Formula, System, Method, Remark, "Defect passivation energy, F2 molecule reference, mid-gap Fermi level of amorphous InGaZnO4 (negative = energy released) [eV]", "Passivation energy relative to HF less 1/2 H2, E_F at midgap of amorphous InGaZnO4 (negative if exothermic) [eV]"
Al on Ga's site with added F near the interface of amorphous SiO2 on amorphous InGaZnO4 (model 2), 6.4 Å into the amorphous InGaZnO4 from interface 1, DFT-r2SCAN, one site in one model; the passivant doesn't stay bonded at the defect; not checked against measurements, -1.94, 0.88